Simulation summary

| Formula | Space group | Case | Functional | Remark | Calculated band gap [eV] | experiment |
|---|---|---|---|---|---|---|
| barium iridium lead oxide BaIrPbO6 | P312, no. 149 | - | HSE | doubtful | 1.00 | - |
| Pb6S2SeTe3 | C2/m, no. 12 | +1.5% biaxial strain in the (001) plane, other dimensions held | MN12-SX | - | 1.40 | - |
| LiLa2RuO6 | C2/m | - | HSE | - | 2.27 | - |
| intermetallic LuPd3Au | P1, no. 1 | P1 order with 44% unlike pairs | GGA-PBEsol | - | 0.00 | - |
| intermetallic ZrRuCoAl | F-43m, no. 216 | - | PBEsol+DMFT | - | 0.00 | - |
| Cs2SnCl6 | I4/mmm | started as P4/mnc | vdW-DF-cx | - | 2.68 | Cs2SnCl6 (vacancy-ordered double perovskite, Fm-3m): band gap = 3.9 eV |
| In3S4 | Fd-3m | +1% uniaxial strain along [001] | r²SCAN-L | - | 0.00 | - |
| barium osmium oxide Ba2Os2O7 | Fd-3m, no. 227 | - | HSE | - | 0.00 | - |
| Si4Ge3Sn | Cmm2 | - | GGA-PBEsol | doubtful: the gap is so narrow that the bands may be crossed or inverted | 0.02 | - |
| CrSbBi | C2/m, no. 12 | - | PBEsol+DMFT | - | 0.00 | - |
| GaIn6AsP2Sb4 | Cm, no. 8 | - | GGA-PBEsol | - | 0.00 | - |
| Al2B4N3As3 | Amm2, no. 38 | - | HSE06+D3(BJ) | - | 0.93 | - |